According to GGA-PBEsol, the band of the Si-H stretch of SiH3 bonded to O (the 3rd highest in wavenumber of 3 such; one mode per cell) at the reacting site before the step O-H* + O-SiH3* → (O)2SiH2* + H2 (earlier: SiH3(NiPr2) binds at O-H and loses NiPr2 as HNiPr2) on amorphous InGaZnO4 with 6.9 OH per nm² (1.2 nm² cell) (remark: not checked against measurements; one small patch, and a learned potential made the glass; rough, from few k-points) has an infrared intensity per cell, sum of the two in-plane polarizations of 480 km/mol.

According to r2SCAN on HSE06 geometries, the La_Zr-F_O associate in monoclinic ZrO2 in #14 (charge +1, spin 1/2, on the O site with 3 Zr at a mean 2.09 Å, about C1 symmetry, nucleus: Zr with 7 O at 2.03 to 2.32 Å, 3.95 Å from the atom with the most spin) (remark: a lower, rearranged state exists; the isotropic part is numerically unsure by about 3 MHz; the isotropic part lacks core polarization; in a test radical the isotropic part was over 25% off the all-electron value) has an isotropic component of the ⁹¹Zr hyperfine tensor of -4.63 MHz.

According to r2SCAN with a full core hole, an O atom (neighbours Ga at 1.89 Å (which has 5 O), In at 2.06 Å (5 O), In at 2.13 Å (5 O)) in amorphous ternary oxide containing indium and gallium in a mole ratio of 1 to 2 (sample 5, generated by quenching, no defect introduced, smeared by 1 eV, energy axis anchored to the peak position measured for ZnO) (remark: not checked against measurements; a learned potential made the glass) has an oxygen K-edge photoabsorption cross section at peak 1 of 3 of 0.92 Mb, a X-ray absorption cross-section σ at the 2nd of 3 O K-edge peaks of 1.08 Mb and an O K-edge XANES peak cross-section (peak 3 of 3) of 0.71 Mb.

According to ωB97X-D3(BJ), the transition state of the gas-phase protolysis Rh(EtCp)(CO)2 + HCl → RhCl(CO)2 + EtCpH (singlet path; EtCpH: 1-ethylcyclopentadiene) has a r(H–C) for the bond being formed of 1.30 Å and a Mayer bond order of the forming H-C bond of 0.52.

At the r2SCAN+rVV10 on rev-vdW-DF2 geometries level, an ordered monolayer of the phosphonic acid C7H9O3P (R-PO(OH)2 → RPO3H* + ½ H2, R = benzyl) on pristine Mo(110) (molecules packed at 3.58 per nm², 1 to a cell) (remark: this kind of calculation missed its lab check; such changes were mostly too negative) shows a coating-induced work function change of -2.28 eV.

At the r²SCAN level, B_i in tetragonal MoSi2 in #139 (lowest-energy site, B coordinated by 4 Si and 4 Mo) (remark: rough, from a coarse k-mesh) shows an Ω_rel of 5.9 Å^3.

According to r²SCAN, a Si vacancy with added 2 H near the interface of SiO2 on Si0.75Ge0.25(001) strained to Si (z = 3.5 Å into Si0.75Ge0.25, with z = 0 at interface 1) (remark: one site in one model; the same calculation in HSE06 missed its lab check) has an ε(0/-1) − E_VBM, Si0.75Ge0.25 of 0.36 eV.

At the r2SCAN molecular dynamics level, the recoil ejection of OSiF3 from the surface of α-cristobalite SiO2(101) with 4.9 F per nm², then modified (O replaced by 2 F: 3.7 per nm²) (COM kick to OSiF3 along the outward normal, 1 O-Si bond to slab, group's O at depth 2.54 Å from topmost atom, A_cell = 1.63 nm², T = 0 K) (remark: not checked against measurements; the threshold for a recoil of one of its atoms alone could be quite different) shows a minimum recoil kinetic energy needed to escape the surface of 12.9 eV and a ratio of threshold recoil energy to frozen-atom removal energy of 2.00.

At the LC-ωPBE-D3(BJ)/SMD//B3LYP-D4 level, the reaction of H3O⁺(aq) with the Ta2O5 model cluster TaO(OH)2-OTaO(OH)2 that hydrolyzes the Ta–O bond (with 6 extra water molecules treated explicitly, 1 mol L⁻¹ etchant, via hydrolysis) (remark: this method missed its lab check; includes the metal's uptake of water; the metal may hold too few waters; forms with a further bridge, which can be much lower, were left out) shows a free energy change from the separate reactants to the Ta-O bond-breaking transition state at 25 °C of -56.6 kJ/mol and a ΔG(separated reactants → product complex) at 25 °C of -92.8 kJ/mol.

At the optB86b-vdW level, a bilayer of α-In2Se3-type In2S3 (fourfold side down) on α-In2Se3-type In2S3 (fourfold side up) in AcBbA AbBcA stacking (at -2% biaxial strain, sites lettered from the bottom, anions in capitals) (remark: not checked against measurements; a layer's own planes slip at some shifts, so it may keep its form only by symmetry) shows a bilayer energy minus that of the AcBbA BcCaB stacking order of 82.56 meV per unit cell and a perpendicular distance between facing atomic planes of neighbouring layers of 3.681 Å.

According to harmonic transition-state theory on r2SCAN+rVV10//rev-vdW-DF2, the reaction SiH3Cl* → SiH2Cl* + H* on Si-terminated Mo3Si(110) precovered with 3.0 CO per nm² (1.35 nm² cell) (remark: the same calculation in rev-vdW-DF2 missed its lab check on clean surfaces' barriers) has a log10 of the rate constant of the forward reaction in s⁻¹ at 200 °C of 10.8, a log10 of the rate constant of the forward reaction in s⁻¹ at 300 °C of 11.3, a log10 of the rate constant of the forward reaction in s⁻¹ at 400 °C of 11.6 and a log10 of the reactive sticking coefficient at 300 °C, neglecting site blocking by the layer of 0.0.

At the HSE06 on r2SCAN+rVV10 geometries level, perovskite-type BaZrO3 with 2 Bi and 1 vacancy, both on the Ba sublattice, per 8 formula units (lowest-energy arrangement identified, zero stress, space group P4mm) (remark: not checked against measurements) shows a calculated bandgap energy of 5.00 eV.